{"compound": "low-density a-InGaZnO4 (ρ = 4.75 g/cm³)", "system": "Ga atom (bonded to 4 O at 1.81 to 1.90 Å) (the higher in coupling of 2 such), quenched structure 6, no defects", "method": "r²SCAN with semicore states", "remark": "such values missed their lab check; a learned potential made the glass", "⁷¹Ga quadrupole coupling constant (C_Q) [MHz]": 20.1}
{"compound": "Ga2O3 with an amorphous structure", "system": "Ga atom (bonded to 6 O; to 5 O without the defect; 3.71 Å from the defect) at an O vacancy (charge 0; the missing O was bonded to 3 Ga; nearest metals Ga at 1.4 Å, Ga at 1.5 Å, Ga at 2.3 Å, Ga at 3.2 Å and Ga at 3.6 Å)", "method": "LAK on r²SCAN geometries", "remark": "such values missed their lab check; a learned potential made the glass", "⁷¹Ga quadrupole coupling constant (C_Q) [MHz]": 17.7}